MnPd7 (Fm-3m) by r2SCAN -> density 11.13 g/cm³, cohesive energy 4.19 eV/atom, states at Fermi level 1.096 per eV per atom
(N2O)(Br2) (P2_1) by r2SCAN+rVV10 -> density 2.99 g/cm³, cohesive energy 3.01 eV/atom
Li3V4As4 (P4mm) by r2SCAN -> density 4.45 g/cm³, energy above competing phases 122 meV/atom, cohesive energy 3.75 eV/atom, states at Fermi level 0.34 per eV per atom
CsNiI3 (P6_3/mmc) by r2SCAN -> density 4.91 g/cm³, energy above competing phases -1 meV/atom, cohesive energy 2.74 eV/atom